First-principles data

Q: What does DFT (PBEsol) give for ScAlCO [P63mc]?
A: The E_f is -1.8 eV per atom.

Task: estimate the optB86b-vdW result for orthorhombic B₂Fe₃Mn [Fmm2] (remark: doubtful: it includes the strain energy of another functional's geometry).
Answer: E_f -0.3 eV per atom